DFT results

optB88-vdW//rev-vdW-DF2 gives an adlayer of atomic Pt on Pt(111) (1.29 nm² cell) (remark: not checked against measurements; lies above a mixture of thinner and denser layers in rev-vdW-DF2) an integral formation energy per adsorbate at 2.3 nm⁻², Pt(s) reference of 0.78 eV, an integral formation energy per adsorbate at 4.7 nm⁻², Pt(s) reference of 0.60 eV, an integral formation energy per adsorbate at 7.0 nm⁻², Pt(s) reference of 0.44 eV, an integral formation energy per adsorbate at 9.3 nm⁻², Pt(s) reference of 0.30 eV and an integral formation energy per adsorbate at 11.7 nm⁻², Pt(s) reference of 0.19 eV.
r2SCAN+rVV10//rev-vdW-DF2 gives Cl/δ-Ni2Si(100), Ni-terminated, axes b < a < c (1.05 nm² cell) (remark: not checked against measurements) a mean formation energy per adsorbate at 1.0 per nm², against Cl2(g) of -2.38 eV, a mean formation energy per adsorbate at 1.9 per nm², against Cl2(g) of -2.35 eV, a mean formation energy per adsorbate at 3.8 per nm², against Cl2(g) of -2.21 eV, a mean formation energy per adsorbate at 5.7 per nm², against Cl2(g) of -2.16 eV, a mean formation energy per adsorbate at 7.6 per nm², against Cl2(g) of -2.15 eV and a mean formation energy per adsorbate at 8.6 per nm², against Cl2(g) of -1.98 eV.
optB88-vdW//rev-vdW-DF2 predicts that an adlayer of Me-amd on Ni(111) (0.85 nm² cell, Me-amd: N,N'-dimethylacetamidinate) (remark: not checked against measurements; at best metastable in rev-vdW-DF2; a forced packing, past saturation) has a mean formation energy per adsorbate at 4.7 per nm², referenced to CH4(g), NH3(g) and H2(g) of 4.40 eV.
RPBE//rev-vdW-DF2 gives an adlayer of N(CH3)2 on Mo(321) (1.11 nm² cell) (remark: a forced packing, past saturation) a mean formation energy per adsorbate at 7.2 per nm², referenced to CH4(g), NH3(g) and H2(g) of 3.19 eV and a mean formation energy per adsorbate at 8.1 per nm², referenced to CH4(g), NH3(g) and H2(g) of 3.82 eV.
r2SCAN+rVV10//rev-vdW-DF2 predicts that CH/Ru(10-15) (1.35 nm² cell) has an E_f per adsorbate at 0.7 nm⁻² (average, referenced to CH4(g) and H2(g)) of 0.41 eV, an E_f per adsorbate at 3.0 nm⁻² (average, referenced to CH4(g) and H2(g)) of 0.40 eV, an E_f per adsorbate at 5.9 nm⁻² (average, referenced to CH4(g) and H2(g)) of 0.59 eV, an E_f per adsorbate at 8.9 nm⁻² (average, referenced to CH4(g) and H2(g)) of 0.71 eV, an E_f per adsorbate at 11.8 nm⁻² (average, referenced to CH4(g) and H2(g)) of 0.77 eV and an E_f per adsorbate at 12.6 nm⁻² (average, referenced to CH4(g) and H2(g)) of 0.87 eV.
r2SCAN+rVV10//rev-vdW-DF2 gives an adlayer of MoCp on Si-terminated tetragonal MoSi2(112) (1.24 nm² cell) (remark: not checked against measurements) a ΔE_f per adsorbate at 0.8 nm^-2 vs. Mo(s), CH4(g), H2(g), mean of 3.82 eV, a ΔE_f per adsorbate at 1.6 nm^-2 vs. Mo(s), CH4(g), H2(g), mean of 3.84 eV, a ΔE_f per adsorbate at 2.4 nm^-2 vs. Mo(s), CH4(g), H2(g), mean of 3.95 eV, a ΔE_f per adsorbate at 3.2 nm^-2 vs. Mo(s), CH4(g), H2(g), mean of 4.00 eV and a ΔE_f per adsorbate at 4.0 nm^-2 vs. Mo(s), CH4(g), H2(g), mean of 4.67 eV.
r2SCAN+rVV10//rev-vdW-DF2 predicts that NH2/W(110) (1.14 nm² cell) has an E_f per adsorbate at 10.5 nm⁻² (average, referenced to NH3(g) and H2(g)) of -1.08 eV, an E_f per adsorbate at 12.3 nm⁻² (average, referenced to NH3(g) and H2(g)) of -0.91 eV and an E_f per adsorbate at 14.1 nm⁻² (average, referenced to NH3(g) and H2(g)) of -0.75 eV.
RPBE//rev-vdW-DF2 predicts that CH adlayer on the Si-terminated CoSi2 (111) facet (1.12 nm² cell) (remark: not checked against measurements) has an E_f per adsorbate at 0.9 nm⁻² (average, referenced to CH4(g) and H2(g)) of 2.31 eV.
r2SCAN+rVV10//rev-vdW-DF2 gives an adlayer of Me-amd on Al-terminated RuAl(100) (1.61 nm² cell, Me-amd: N,N'-dimethylacetamidinate) (remark: not checked against measurements; at best metastable in rev-vdW-DF2; a forced packing, past saturation) a mean formation energy per adsorbate at 5.0 per nm², referenced to CH4(g), NH3(g) and H2(g) of 4.25 eV.
optB88-vdW//rev-vdW-DF2 gives N/HfSi(210) (atomic adlayer, Si-terminated substrate, b < c < a) (1.07 nm² cell) (remark: not checked against measurements; the surface itself rearranges; lies above a mixture of thinner and denser layers in rev-vdW-DF2) a mean formation energy per adsorbate at 9.4 per nm², against N2(g) of -1.19 eV.
r2SCAN+rVV10//rev-vdW-DF2 gives an adlayer of atomic Al on Al-terminated Ni2Al3(10-11) (1.21 nm² cell) (remark: not checked against measurements; the program warned about an electronic state) an integral formation energy per adsorbate at 6.6 nm⁻², Al(s) reference of -0.05 eV, an integral formation energy per adsorbate at 8.3 nm⁻², Al(s) reference of -0.03 eV, an integral formation energy per adsorbate at 10.8 nm⁻², Al(s) reference of -0.02 eV and an integral formation energy per adsorbate at 12.4 nm⁻², Al(s) reference of -0.02 eV.
optB88-vdW//rev-vdW-DF2 gives IrSi(011) (axes b < a < c), Si-terminated, with an atomic O adlayer (1.57 nm² cell) (remark: not checked against measurements; the surface itself rearranges; at best metastable in rev-vdW-DF2; may be far too high, as forms that rebuild the surface were set aside) a mean formation energy per adsorbate at 12.7 per nm², against O2(g) of -2.48 eV, a mean formation energy per adsorbate at 13.3 per nm², against O2(g) of -2.49 eV and a mean formation energy per adsorbate at 15.3 per nm², against O2(g) of -2.06 eV.
rev-vdW-DF2 gives an adlayer of SiH3 on the Si-terminated (111) surface of C54 TiSi2 (1.36 nm² cell) (remark: not checked against measurements) an E_f per adsorbate at 0.7 nm⁻² (average, referenced to SiH4(g) and H2(g)) of -0.40 eV, an E_f per adsorbate at 2.9 nm⁻² (average, referenced to SiH4(g) and H2(g)) of -0.38 eV and an E_f per adsorbate at 4.4 nm⁻² (average, referenced to SiH4(g) and H2(g)) of -0.38 eV.
r2SCAN+rVV10//rev-vdW-DF2 predicts that a layer of atomically adsorbed fluorine on the (010) face of NiSi terminated by Ni and Si (indexed with b < a < c) (1.16 nm² cell) (remark: not checked against measurements; the surface itself rearranges) has a mean formation energy per adsorbate at 10.4 per nm², against F2(g) of -4.17 eV.
RPBE//rev-vdW-DF2 predicts that an adlayer of CHC on Rh(111) (1.01 nm² cell) (remark: the surface itself rearranges) has an E_f per adsorbate at 4.0 nm⁻² (average, referenced to CH4(g) and H2(g)) of 3.26 eV, an E_f per adsorbate at 5.0 nm⁻² (average, referenced to CH4(g) and H2(g)) of 3.37 eV, an E_f per adsorbate at 6.0 nm⁻² (average, referenced to CH4(g) and H2(g)) of 3.47 eV, an E_f per adsorbate at 7.0 nm⁻² (average, referenced to CH4(g) and H2(g)) of 3.57 eV, an E_f per adsorbate at 7.9 nm⁻² (average, referenced to CH4(g) and H2(g)) of 3.80 eV and an E_f per adsorbate at 8.9 nm⁻² (average, referenced to CH4(g) and H2(g)) of 3.99 eV.
RPBE//rev-vdW-DF2 gives CHC adlayer on the Al-terminated Al3Ti (110) facet (1.4 nm² cell) (remark: not checked against measurements; the surface itself rearranges; at best metastable in rev-vdW-DF2; may be far too high, as forms that rebuild the surface were set aside) an E_f per adsorbate at 12.9 nm⁻² (average, referenced to CH4(g) and H2(g)) of 4.23 eV.
rev-vdW-DF2 predicts that atomic H overlayer on the Hf-N co-terminated (100) face of HfN (1.03 nm² cell) (remark: not checked against measurements; the program warned about an electronic state) has a mean formation energy per adsorbate at 17.5 per nm², against H2(g) of -0.20 eV, a mean formation energy per adsorbate at 19.5 per nm², against H2(g) of -0.18 eV and a mean formation energy per adsorbate at 23.4 per nm², against H2(g) of -0.11 eV.
RPBE//rev-vdW-DF2 predicts that an adlayer of atomic Ir on Al/Ir-terminated IrAl(110) (1.02 nm² cell) (remark: not checked against measurements) has an integral formation energy per adsorbate at 1.0 nm⁻², Ir(s) reference of 1.53 eV and an integral formation energy per adsorbate at 15.6 nm⁻², Ir(s) reference of 0.28 eV.
r2SCAN+rVV10//rev-vdW-DF2 gives TaSi2(10-12)-Si surface carrying an atomic F adlayer (1.53 nm² cell) (remark: not checked against measurements; the surface itself rearranges; may be far too high, as forms that rebuild the surface were set aside) a mean formation energy per adsorbate at 15.7 per nm², against F2(g) of -4.07 eV and a mean formation energy per adsorbate at 19.6 per nm², against F2(g) of -4.05 eV.
r2SCAN+rVV10//rev-vdW-DF2 predicts that an adlayer of Cp on Si-terminated TiSi(210) (axes b < c < a) (0.97 nm² cell) (remark: not checked against measurements; the surface itself rearranges) has an E_f per adsorbate at 2.1 nm⁻² (average, referenced to CH4(g) and H2(g)) of 5.41 eV, an E_f per adsorbate at 3.1 nm⁻² (average, referenced to CH4(g) and H2(g)) of 5.66 eV and an E_f per adsorbate at 4.1 nm⁻² (average, referenced to CH4(g) and H2(g)) of 5.91 eV.
optB88-vdW//rev-vdW-DF2 gives an adlayer of N(CH3)2 on Al/Ni-terminated NiAl(110) (0.94 nm² cell) (remark: not checked against measurements; the surface itself rearranges; at best metastable in rev-vdW-DF2) a mean formation energy per adsorbate at 6.4 per nm², referenced to CH4(g), NH3(g) and H2(g) of 2.03 eV.
RPBE//rev-vdW-DF2 gives an adlayer of acac on Al-terminated θ-CuAl2(001) (1.46 nm² cell, acac: acetylacetonate) (remark: not checked against measurements; the surface itself rearranges) a mean formation energy per adsorbate at 1.4 per nm², referenced to CH4(g), H2O(g) and H2(g) of 4.65 eV, a mean formation energy per adsorbate at 2.7 per nm², referenced to CH4(g), H2O(g) and H2(g) of 4.87 eV, a mean formation energy per adsorbate at 3.4 per nm², referenced to CH4(g), H2O(g) and H2(g) of 5.42 eV and a mean formation energy per adsorbate at 4.1 per nm², referenced to CH4(g), H2O(g) and H2(g) of 5.93 eV.
r2SCAN+rVV10//rev-vdW-DF2 predicts that SiCl adlayer on the Si-terminated Mo3Si (110) facet (1.35 nm² cell) (remark: not checked against measurements) has a mean formation energy per adsorbate at 9.6 per nm², referenced to SiH4(g), HCl(g) and H2(g) of -1.21 eV and a mean formation energy per adsorbate at 11.8 per nm², referenced to SiH4(g), HCl(g) and H2(g) of -0.94 eV.
RPBE//rev-vdW-DF2 predicts that SiH adlayer on the Si-terminated Mo5Si3 (110) facet (1.01 nm² cell) (remark: not checked against measurements) has an E_f per adsorbate at 12.9 nm⁻² (average, referenced to SiH4(g) and H2(g)) of 0.19 eV.
RPBE//rev-vdW-DF2 gives (CH3)3CN adlayer on the Si-terminated NbSi2 (10-12) facet (2.05 nm² cell) (remark: not checked against measurements; the surface itself rearranges; may be far too high, as forms that rebuild the surface were set aside) a mean formation energy per adsorbate at 4.4 per nm², referenced to CH4(g), NH3(g) and H2(g) of 4.84 eV and a mean formation energy per adsorbate at 4.9 per nm², referenced to CH4(g), NH3(g) and H2(g) of 5.40 eV.
r2SCAN+rVV10//rev-vdW-DF2 predicts that Al3Ta(110)-Al surface carrying an atomic F adlayer (1.4 nm² cell) (remark: not checked against measurements; the surface itself rearranges; lies above a mixture of thinner and denser layers in rev-vdW-DF2; may be far too high, as forms that rebuild the surface were set aside) has a mean formation energy per adsorbate at 12.9 per nm², against F2(g) of -4.55 eV.
optB88-vdW//rev-vdW-DF2 gives CHC adlayer on the Si-terminated WSi2(112) surface (tetragonal phase) (1.24 nm² cell) (remark: not checked against measurements; the surface itself rearranges; a forced packing, past saturation) an E_f per adsorbate at 13.7 nm⁻² (average, referenced to CH4(g) and H2(g)) of 3.79 eV and an E_f per adsorbate at 14.5 nm⁻² (average, referenced to CH4(g) and H2(g)) of 4.02 eV.
optB88-vdW//rev-vdW-DF2 gives an adlayer of CHC on Ir(111) (1.03 nm² cell) (remark: the surface itself rearranges; at best metastable in rev-vdW-DF2; lies above a mixture of thinner and denser layers in rev-vdW-DF2) an E_f per adsorbate at 7.8 nm⁻² (average, referenced to CH4(g) and H2(g)) of 3.40 eV.
rev-vdW-DF2 gives an adlayer of NiCp on Si-terminated NiSi2(111) (1.54 nm² cell) (remark: not checked against measurements; at best metastable in rev-vdW-DF2) a ΔE_f per adsorbate at 3.3 nm^-2 vs. Ni(s), CH4(g), H2(g), mean of 5.01 eV and a ΔE_f per adsorbate at 5.9 nm^-2 vs. Ni(s), CH4(g), H2(g), mean of 6.09 eV.
rev-vdW-DF2 predicts that HCOO/Cu(111) (0.9 nm² cell) has a mean formation energy per adsorbate at 1.1 per nm², referenced to H2O(g), CH4(g) and H2(g) of 1.38 eV, a mean formation energy per adsorbate at 2.2 per nm², referenced to H2O(g), CH4(g) and H2(g) of 1.36 eV, a mean formation energy per adsorbate at 3.3 per nm², referenced to H2O(g), CH4(g) and H2(g) of 1.35 eV, a mean formation energy per adsorbate at 4.4 per nm², referenced to H2O(g), CH4(g) and H2(g) of 1.36 eV, a mean formation energy per adsorbate at 5.5 per nm², referenced to H2O(g), CH4(g) and H2(g) of 1.38 eV and a mean formation energy per adsorbate at 6.7 per nm², referenced to H2O(g), CH4(g) and H2(g) of 1.41 eV.
optB88-vdW//rev-vdW-DF2 gives an adlayer of TaCp on N-terminated ε-TaN(10-11) (1.12 nm² cell) (remark: not checked against measurements; a forced packing, past saturation) a ΔE_f per adsorbate at 5.4 nm^-2 vs. Ta(s), CH4(g), H2(g), mean of 5.15 eV.
r2SCAN+rVV10//rev-vdW-DF2 gives the (CH3)3CN adlayer on the Mo/N-terminated β-Mo2N(001) surface (1.62 nm² cell) (remark: not checked against measurements) a mean formation energy per adsorbate at 0.6 per nm², referenced to CH4(g), NH3(g) and H2(g) of 1.68 eV, a mean formation energy per adsorbate at 1.2 per nm², referenced to CH4(g), NH3(g) and H2(g) of 1.68 eV, a mean formation energy per adsorbate at 1.9 per nm², referenced to CH4(g), NH3(g) and H2(g) of 1.70 eV, a mean formation energy per adsorbate at 2.5 per nm², referenced to CH4(g), NH3(g) and H2(g) of 1.91 eV, a mean formation energy per adsorbate at 3.1 per nm², referenced to CH4(g), NH3(g) and H2(g) of 2.04 eV and a mean formation energy per adsorbate at 3.7 per nm², referenced to CH4(g), NH3(g) and H2(g) of 2.11 eV.